Sm2VRh3Si4 (C222), double counting: fixed, kelvin: 600
functional: PBEsol+DMFT at 600 K with a fixed double counting, paramagnetic
remark: 4f levels left out; 4f moments left out
energy gap from paramagnetic DMFT: 0.0 eV
m*/m_DFT from DMFT: 1.7
Sommerfeld parameter γ per f.u. in dynamical mean-field theory (DMFT): 31.6 mJ/(mol K²)
long-time local moment from DMFT: 1.2 Bohr magnetons
instantaneous local moment from dynamical mean-field theory: 2.23 Bohr magnetons